Computed values

When a vacuum-separated Hf0.5Zr0.5O2 (-111) slab containing 6 cation layers and constructed from the monoclinic structure (space group P21/c) (Hf and Zr in alternate planes, bare, doped with 1 Ta for Hf and 1 N for O per 44 Å² cell, dopants in the middle layers) is calculated with r2SCAN+rVV10 (remark: not checked against measurements), the nearest Ta–N separation is 1.99 angstrom and the average bond vector change in regions remote from the dopants is 0.01 angstrom.